First-principles data

LaCoNiP2 (space group No. 119) was studied in hybrid DFT (HSE06) (remark: doubtful: it includes the strain energy of another functional's geometry), where its formation energy equals -1.04 eV/atom.